{"compound": "Cr1 Ta2 Te6", "space_group": "P-1, No. 2", "method": "r2SCAN+rVV10", "elastic constant (C44) [GPa]": 23.8, "elastic constant (C55) [GPa]": 21.7, "elastic constant (C66) [GPa]": 19.3, "elastic constant (C14) [GPa]": 5.0, "elastic constant (C15) [GPa]": -5.9, "elastic constant (C16) [GPa]": -2.7}
{"compound": "Au1 S2 Y1", "space_group": "C2/c, No. 15", "method": "r2SCAN+rVV10", "energy above hull [meV/atom]": 65, "cohesive energy [eV/atom]": 5.05, "density [g/cm³]": 5.95, "formation energy with spin-orbit coupling [eV/atom]": -1.461}